The (11$\bar{2}$0) face of CsTlZn$_{2}$Sb$_{2}$ (#164) (6.8 Å thick) was studied in DFT (r2SCAN), where its ionization energy equals 3.66 eV.
perovskite lanthanum titanium trioxide (#62) was studied in r2SCAN+D3(BJ)-ATM, where its calculated band gap equals 0.00 eV. In the lab, it shows a band gap of 0.2 eV (orthorhombic perovskite, Pbnm).
The (100) surface of Cd5S4Se (I-4) (9.3 Å film) was studied in DFT (LDA), where its ionization energy equals 5.76 eV.
Within SG4, Hf-site Ta in HfNiCuIn (#164) (1 of 8 replaced) is found to have a density of states within about 0.4 eV of the Fermi level of 0.524 states/eV per atom.
Pt$_{2}$S$_{3}$Se (#12) was studied in SevenNet-0+D3(BJ) (machine-learned potential) (remark: doubtful: it relaxed to a cell whose proportions differ from the given one's by over 8%), where its formation energy equals -0.43 eV/atom.
Sr$_{2}$Zn$_{2}$In$_{3}$Ga$_{3}$ (#5) was studied in vdW-DF3-opt1, where its density of states within about 0.4 eV of the Fermi level equals 0.332 states/eV per atom and its energy of mixing from SrZnIn3 and SrZnGa3 in the I4mm structure equals 24.92 meV/atom.
Within hybrid DFT (HSE06), RbGeH3 (P21/m) is found to have a formation energy of -0.15 eV/atom.
Hf$_{2}$FeIr$_{2}$CuGa$_{2}$ (#115) was studied in DFT (r2SCAN), where its density of states within about 0.4 eV of the Fermi level equals 0.519 states/eV per atom, its spin polarisation near the Fermi level equals 3.30 % and its largest spin moment on one atom equals 1.613 μB.